Calculations on O₂* → 2 O* on O-precovered Rh(211) (16.9 O/nm²) (simulation cell of 1.07 nm² in the surface plane) with RPBE//rev-vdW-DF2 (remark: the surface itself rearranges; an adsorbed state may be short-lived; the layer has a lower arrangement that the search missed; may include a further rebuilding of the surface; the layer is metastable; the products may have a lower form, or attract) yield a reverse activation barrier from the separately adsorbed products of 1.05 eV.
With r2SCAN+rVV10//rev-vdW-DF2, we obtain for the reaction HF* → F* + H* on Mo(110) precovered with 10.7 F per nm² (1.12 nm² cell) (remark: the same calculation in rev-vdW-DF2 missed its lab check on clean surfaces' barriers; the layer rearranges into a higher form than its reference, and a lower one may exist; the layer has a lower arrangement that the search missed) a reverse activation barrier from the separately adsorbed products of 1.72 eV.